Crystal  Space group  System  Theory  Remark  Result
Mg2Au4CuSn  R-3m  neutral Mg vacancy, 32-atom cell, from the pure elements  AM05  doubtful: it includes the strain energy of another functional's geometry  E_f 1.6 eV
alpha-TiCl3  R-3  sheet, 1 layer  rev-vdW-DF2  -  formation energy from the elements -1.7 eV per atom
TiNb3CN3  Pm-3m, #221  P substitutional on C (P_C), 1/4 substitution  OFR2  -  density of states N(E) averaged over approximately EF ± 0.4 eV 0.424 states/eV per atom
Ba4PbAt4  C2/m, #12  -  r2SCAN meta-GGA  -  electron band mass 0.44 m₀
Ta2Mo5(0001) slab  R-3m, #166  film thickness 12.8 Å  r²SCAN+SOC  -  calculated band gap Eg 0.0 eV
Ba2HgO2Br2  C2/m, #12  -  HSE06 hybrid DFT  -  cell parameter a 12.19 Å; b-axis lattice constant 4.296 Å; lattice constant c 8.415 Å; density 5.904 g/cm^3; mean nearest-neighbour (NN) spacing 2.577 Å; conventional-cell β 121.6 deg
Ag4CuAl3  P2/m, #10  -  HSE06 hybrid DFT  -  density of states N(E) averaged over approximately EF ± 0.2 eV 0.230 states/eV per atom
ScSbSe2Te  Cm  sheet, 3 layers  r²SCAN+rVV10  -  cleaving energy 0.3 J m-2
Y2TeS  R3m, #160  -  MS-PBEl  doubtful: it includes the strain energy of another functional's geometry  formation energy from the elements -1.7 eV per atom
MAX-phase V2GaC  -  Co substitutional on Ga (Co_Ga), 1/8 substitution  DFT (PBEsol)  -  ΔE_sub 1.3 eV
TiO2-II  Pbcn  Co substituting for Ti, 6.25% Co  DFT-LDA  -  total magnetic moment per cell 5 μ_B; maximum local spin moment 3.002 μ_B
Fe2PdNi2  P4/mbm, #127  -  EAM (force field)  -  volume 12 Å³/atom
D03 Fe3Ga  Fm-3m, #225  Sn substitutional on Fe (Sn_Fe) (next to 4 Fe and 4 Ga), 1/24 substitution  DFT (PBEsol)  -  spin polarization around the Fermi energy -26.88 %; total magnetic moment per cell 46.28 μ_B; maximum local spin moment 2.438 μ_B
K2TlBr3(001) slab  Immm, #71  film thickness 7.0 Å  HSE12  -  calculated band gap Eg 4.4 eV
Cs2NaInH6  Fm-3m  -  optB86b-vdW  -  calculated largest Eg near the Fermi energy 1.371 eV; calculated HOMO-LUMO gap 1.371 eV
Zr2TiS3Se3  Cm, #8  two-dimensional (2D) nanosheet, 1-layer-thick film  r²SCAN+D3(BJ)  -  IP 6.0 eV
InGa2AlS6(001) slab  C2/c, #15  film thickness 6.2 Å  DFT-LDA  -  calculated minimum direct energy gap 2.043 eV
Ta3Mo2Fe  P4/mmm, #123  -  DFT-LDA  doubtful: it includes the strain energy of another functional's geometry  formation energy from the elements -0.2 eV per atom
InGa4AsSb4(100) slab  Imm2, #44  film thickness 8.7 Å  HISS+SOC  -  calculated minimum direct energy gap 1.370 eV
InGaSe3  Cc, #9  -  r2SCAN meta-GGA  -  electron band mass 0.16 m₀
Ag3PtAlGa  Pm, #6  -  r2SCAN meta-GGA  -  density of states N(E) averaged over approximately EF ± 0.4 eV 0.265 states/eV per atom; ΔE_mix vs. Pmc21 Ag4AlGa and Pmc21 Pt4AlGa -56.55 meV/atom
Mg4PbSe5  Imm2, #44  -  DFT (PBEsol)  -  formation energy from the elements -1.0 eV per atom
Hf2Zr5NbN8  P2/m, #10  neutral N-site vacancy (V_N) (next to 2 Hf and 4 Zr), calculated in a cell of 32 atoms  r2SCAN meta-GGA  -  mean outward NN displacement Δr around the defect 0.045 Å; maximum displacement of a host atom from its unrelaxed position 0.064 Å
HfZr3Ti2N4  Cm, #8  -  r2SCAN meta-GGA  -  average distance d_avg from Zr to the 4 nearest atoms 2.290 Å; average distance d_avg from Hf to the 4 nearest atoms 2.264 Å
Mn2FePtNi4Pd4  P1, #1  -  r²SCAN+rVV10  doubtful: it includes the strain energy of another functional's geometry  formation energy from the elements -0.2 eV per atom
TiPdZn2(110) slab  F-43m, #216  film thickness 8.6 Å  r²SCAN+SOC  -  surface energy γ 1.6 J m-2
rhombohedral perovskite BiAlO3  -  Cr substitutional on Bi (Cr_Bi), 1/8 substitution  DD-RSH-CAM  -  calculated largest Eg near the Fermi energy 4.628 eV; calculated HOMO-LUMO gap 4.628 eV; total magnetic moment per cell 3 μ_B; maximum local spin moment 3.027 μ_B
MoP  P3m1, #156  -  DFT-LDA  -  density of states N(E) averaged over approximately EF ± 0.4 eV 0.408 states/eV per atom
CsLiCdTe2  I-4m2, #119  -  PBEsol+D3  -  volume 32 Å³/atom
stannite Cu2CdSnS4  -  Ca substitutional on Cu (Ca_Cu), 1/8 substitution  DFT-LDA  doubtful: it includes the strain energy of another functional's geometry  ΔE_sub -2.0 eV
CeCuOS(100) slab  P4/nmm, #129  film thickness 5.8 Å  DFT (PBEsol)  -  magnetic moment per atom 0.2 μ_B/atom
Mn2CoO6  P-31m, #162  two-dimensional (2D) nanosheet, 1-layer-thick film  rVV10  -  magnetic moment per atom 0.8 μ_B/atom